Computed values

(01-12) surface of α-AlF3 at its hexacoordinate site, reaction Al* + 3 F* + 3 Hacac(g) → Al vacancy + Al(acac)3(g) + 3 HF(g) at a top Al atom (originally bonded to 6 F), 1.92 nm² cell | HSE06-D3(BJ)//r2SCAN+rVV10 (remark: r2SCAN+rVV10 missed its lab check on which materials etch) | overall reaction energy per atom removed 4.13 eV